DFT results

compound  space group  theory  magnetic moment [μB/atom]
Ca2Sn3O8  C2/m  r²SCAN  0.00